Computed values

Compound & Case & Functional & Remark & Result \\
\hline
clean Cu(111) single-crystal surface & ordered monolayer of the amine C10H6F17N (R-NH2 → RNH2*, R = 1H,1H,2H,2H-perfluorodecyl), 3.04 molecules per nm², 1 per cell & r²SCAN+rVV10 on rev-vdW-DF2 geometries & this kind of calculation missed its lab check; such changes were mostly too negative & ΔΦ -1.25 eV \\
bare W(110) & ordered monolayer of the phosphonic acid C6H7O3P (R-PO(OH)2 → RPO3* + H2, R = phenyl), 3.54 molecules per nm², 1 per cell & rev-vdW-DF2 & this kind of calculation missed its lab check; such changes were mostly too negative & ΔΦ -1.83 eV \\
clean Mo(110) single-crystal surface & ordered monolayer of the phosphonic acid C11H25O4P (R-PO(OH)2 → RPO3H* + ½ H2, R = 11-hydroxyundecyl), 3.58 molecules per nm², 1 per cell & optB88-vdW on rev-vdW-DF2 geometries & this kind of calculation missed its lab check; such changes were mostly too negative; noisy by about 0.05 eV & ΔΦ -2.46 eV \\
clean (001) surface of monoclinic HfO₂ & ordered monolayer of the sulfonic acid C18H38O3S (R-SO3H → RSO3* + H*, R = octadecyl, H* on a surface anion), 3.79 molecules per nm², 1 per cell & r²SCAN+rVV10 on rev-vdW-DF2 geometries & this kind of calculation missed its lab check; such changes were mostly too negative & Φ_coated − Φ_uncoated (step in E_vac at zero band bending) -1.27 eV \\